{"formula": "YRuGa5", "sg": "P4/mmm", "xc": "MACE-MPA-0 (machine-learned potential)", "bulk modulus [GPa]": 82}